{"formula": "TaTiGeSi3", "sg": "C2", "xc": "optB88-vdW", "density of states within about 0.2 eV of the Fermi level [states/eV per atom]": 0.272}
{"formula": "SnGe", "sg": "No. 187", "case": "+0.75% uniaxial deformation along [0001]", "xc": "MS0", "density of states within about 0.2 eV of the Fermi level [states/eV per atom]": 0.030}
{"formula": "MgAu2Sn", "sg": "No. 123", "xc": "r2SCAN meta-GGA", "volume [Å³/atom]": 19.2}
{"formula": "V2Ni", "sg": "No. 69", "xc": "DFT (PBEsol)", "transverse speed of sound in a polycrystal [km/s]": 3.164, "elastic Debye temperature [K]": 463.3}
{"formula": "Fe5MoGe2", "sg": "P-4m2", "xc": "r²SCAN+rVV10", "magnetic moment [μB/atom]": 1.64}
{"formula": "Al2In2AsBi3", "sg": "No. 25", "xc": "DFT-LDA", "formation energy [eV/atom]": -0.06}
{"formula": "Ta2VCu", "sg": "No. 131", "xc": "BEEF-vdW", "calculated band gap [eV]": 0.00}
{"formula": "Pb3SnTe4", "sg": "No. 123", "xc": "HSE06 hybrid DFT", "calculated smallest direct gap [eV]": 0.718}